Calculated properties

NiRh2V (space group P4/mmm, no. 123)
functional: DFT (PBEsol)
bulk modulus B: 270 GPa

InTi2N (space group R3m, no. 160)
functional: DFT (PBEsol)
phonon-limited basal-plane resistivity at 300 K: 25.61 uOhm cm
c-axis ρe-ph at 300 K: 70.72 uOhm cm
electron-phonon coupling constant λ: 0.390
electron MFP at 300 K: 6.066 nm

AgCo2MnN (space group P4/mmm, no. 123)
functional: HSE06 hybrid DFT
N(E) within ~0.2 eV of EF: 0.167 states/eV per atom
spin polarization near the Fermi level: -48.40 %
highest spin magnetic moment among all atomic sites: 3.690 μB

Ga3CuIn2O6 (space group C2/m, no. 12)
functional: r2SCAN meta-GGA
V/N: 12.1 Å³/atom

Ga2AgKS4 (space group I-42m, no. 121)
functional: PBE0
calculated E_gap: 2.80 eV

Co3Si (space group P63/mmc), -2.4% uniaxial strain along [0001]
functional: HSE06 hybrid DFT
calculated E_gap: 0.00 eV
measured: unstrained Co3Si (phase not stated): band gap = 0 eV (metallic, no gap)

MgK2GeO4 (space group I-4, no. 82)
functional: SevenNet-l3i5 (machine-learned potential)
remark: without LO-TO splitting
ω_max(Γ): 743 cm-1

Ga2Fe2S5 (space group P-3m1, no. 164)
functional: rMS-RPBEl
remark: not the ground state
calculated E_gap: 0.23 eV

Ba2Mg3Ga (space group R-3m)
functional: mBEEF
N(E) within ~0.2 eV of EF: 0.821 states/eV per atom

Mn3HfP2 (space group I4mm, no. 107)
functional: HSE06 hybrid DFT
remark: doubtful
V/N: 15.5 Å³/atom

NiZrHfSi3 (space group Amm2, no. 38)
functional: r2SCAN meta-GGA
minimum optical phonon frequency ω_min at the Γ point (imaginary modes negative): 105.8 cm-1

SnSrF6 (space group R-3m, no. 166)
functional: r2SCAN meta-GGA
V/N: 13.7 Å³/atom

Nb2TaN3 (space group Imm2, no. 44)
functional: r2SCAN meta-GGA
V/N: 10.8 Å³/atom

BiLaK2S4 (space group P2/m, no. 10)
functional: r2SCAN meta-GGA
V/N: 28.2 Å³/atom

NiV2Si (space group P4/mmm, no. 123)
functional: r2SCAN meta-GGA
formation energy from the elements: -0.45 eV/atom

HgLiFrTeSe (space group C2221, no. 20)
functional: r²SCAN+D3(BJ)
hole effective mass (harmonic mean over directions): 0.403 mₑ

alpha-titanium, +1% strain applied along the [11-20] axis
functional: MEAM (force field)
minimum optical phonon frequency ω_min at the Γ point (imaginary modes negative): 170.9 cm-1

ZnCu6Pd (space group P4/mmm, no. 123)
functional: DFT (PBEsol)
V/N: 12.0 Å³/atom

copper(I) nitrate (space group R-3c, no. 167)
functional: DFT (PBEsol)
minimum optical phonon frequency ω_min at the Γ point (imaginary modes negative): 108.3 cm-1

CuIrRuTa (space group Pmmm, no. 47)
functional: SevenNet-l3i5 (machine-learned potential)
remark: doubtful: it relaxed to a cell whose proportions differ from the given one's by over 8%
minimum optical phonon frequency ω_min at the Γ point (imaginary modes negative): 80.44 cm-1

W4MoTa3 (space group P4/mmm, no. 123)
functional: PET-OMAD-S (machine-learned potential)
c44: 75.79 GPa
ν_VRH: 0.355
aggregate compressional wave velocity VP: 4.456 km/s
polycrystalline shear wave velocity: 2.111 km/s
Debye temperature ΘD from the average sound velocity: 279.0 K

RbScSe2 (space group R-3m)
functional: DFT-LDA
formation energy from the elements: -1.66 eV/atom

GaV2Ta (space group P4/mmm, no. 123)
functional: DFT (PBEsol)
remark: without LO-TO splitting
ω_max(Γ): 272 cm-1

AlB2-type zirconium diboride, -2.4% [1-100] uniaxial strain, lateral dimensions fixed
functional: HSE06 hybrid DFT
minimum optical phonon frequency ω_min at the Γ point (imaginary modes negative): 470.6 cm-1